formula & system & method & remark & energy relative to the bulk β (C2/m) phase and free H2O at 0 K [meV per cation] \\
\hline
unsupported ($\bar{2}$01) thin film of β-phase (C2/m) Ga$_{2}$O$_{3}$ with a thickness of 6 cation layers & indexing cell 12.2 × 3.0 × 5.8 Å, surface cell 2×1, H$_{2}$O coverage per face: 2 per 45 Å² & PBEsol on r²SCAN+rVV10 geometries & not checked against measurements & -8.9 \\